First-principles data

## a free-standing (101) film of 6 cation layers cut from polar orthorhombic (Pca21) HfO2, polar axis c, with 3 H2O taken up on each face and 1 × (H⁺ taken off on the positive face and H⁺ added on the negative face) per 36 Å² cell
r2SCAN+rVV10 results
remark: not checked against measurements
interlayer separation Δz between cation planes 1 and 2 (plane 1 at the positive polar surface): 1.635 Å
interlayer separation Δz between cation planes 2 and 3 (plane 1 at the positive polar surface): 1.899 Å
interlayer separation Δz between cation planes 3 and 4 (plane 1 at the positive polar surface): 1.771 Å
interlayer separation Δz between cation planes 4 and 5 (plane 1 at the positive polar surface): 1.832 Å
interlayer separation Δz between cation planes 5 and 6 (plane 1 at the positive polar surface): 1.778 Å

## freestanding (110)-oriented Hf0.5Zr0.5O2 thin film 8 cation layers thick, cut from the ferroelectric orthorhombic Pca2_1 phase, polar axis c, Hf and Zr in alternate planes, with 3 × (O replaced by NH) on each face per 37 Å² cell
r2SCAN+rVV10 results
remark: not checked against measurements
interlayer spacing between cation layers 1 and 2 (numbered from the surface, averaged over both faces): 1.484 Å
interlayer spacing between cation layers 2 and 3 (numbered from the surface, averaged over both faces): 2.042 Å
interlayer spacing between cation layers 3 and 4 (numbered from the surface, averaged over both faces): 1.613 Å
interlayer spacing between cation layers 4 and 5 (numbered from the surface, averaged over both faces): 2.041 Å